V5Ba5O14 (space group P-3m1, trigonal), Zr_V (site 2 of 3), on 1 of 5 sublattice sites by r2SCAN+rVV10 (remark: doubtful) => substitutional energy -1.48 eV
Li2Sb (space group P31c, trigonal), Cu_Li (13-fold site), on 1 of 36 sublattice sites by r2SCAN+D3(BJ) (remark: doubtful) => substitutional energy 1.67 eV
HgO (mercury(II) oxide) (space group P3221, trigonal), Ge_Hg, on 1 of 12 sublattice sites by LDA (remark: doubtful: it includes the strain energy of another functional's geometry) => substitutional energy -2.26 eV
Nb2MoSe2Te4 (space group P3m1), S substituting for Se (site 1 of 2), 1 in 8 by rev-vdW-DF2 (remark: doubtful: it includes the strain energy of another functional's geometry) => substitutional energy -0.32 eV
Fe3Ti2Sb2 (space group R3m, rhombohedral), As_Sb (13-fold site), on 1 of 8 sublattice sites by r2SCAN+rVV10 => substitutional energy -0.42 eV
geikielite (magnesium titanate) (space group R-3, rhombohedral), Ta_Mg, on 1 of 14 sublattice sites by PBEsol => substitutional energy 2.75 eV
Ti5C3P2 (space group R-3m, rhombohedral), Si_C (site 1 of 2), on 1 of 12 sublattice sites by r2SCAN+D3(BJ)-ATM => substitutional energy 2.92 eV
Sc3CoIn (space group P63/mmc), Fe substituting for Co, 1 in 6 by r2SCAN+rVV10 => substitutional energy 0.92 eV
NiAs-type magnesium telluride (space group P63/mmc, hexagonal), Sr_Mg, on 1 of 24 sublattice sites by r2SCAN => substitutional energy -1.34 eV
AgPd5P (space group P4/mmm, tetragonal), Cd_Ag, on 1 of 4 sublattice sites by HSE06 => substitutional energy -1.32 eV
CuY5Te4 (space group I4/m, tetragonal), Au_Cu, on 1 of 4 sublattice sites by MACE-MPA-0 (machine-learned potential) => substitutional energy -1.35 eV
Mg3HgSe4 (space group Pmn21), Au substituting for Hg, 1 in 4 by MACE-MPA-0 (machine-learned potential) => substitutional energy 0.88 eV
AlGaIr2Ca2 (space group C2/c, monoclinic), Au_Ir, on 1 of 8 sublattice sites by r2SCAN+SOC (remark: doubtful: it includes the strain energy of another functional's geometry) => substitutional energy -0.34 eV
Ca2Ag4Al5 (space group Fmmm), Sn substituting for Al (site 3 of 3), 1 in 15 by r2SCAN+rVV10 => substitutional energy 0.19 eV
NbW3CN3 (space group P-6m2), Ta substituting for W, 1 in 9 by AM05 (remark: doubtful: it includes the strain energy of another functional's geometry) => substitutional energy -1.79 eV
GaPdHf4 (space group P4/mcc, tetragonal), Ag_Pd, on 1 of 4 sublattice sites by PET-OMat-S (machine-learned potential) => substitutional energy 1.72 eV